| compound | space group | functional | Debye temperature from elastic wave velocities [K] |
|---|---|---|---|
| TaPt5 | C2/m | r2SCAN meta-GGA | 292.1 |
| SrLiSb | P63/mmc | DFT-LDA | 291.3 |